Simulation summary

[r2SCAN] orthorhombic B2CaIrRu2 (space group Cmmm): density = 9.59 g/cm³, energy above competing phases = 66 meV/atom, cohesive energy = 6.13 eV/atom, states at Fermi level = 0.41 per eV per atom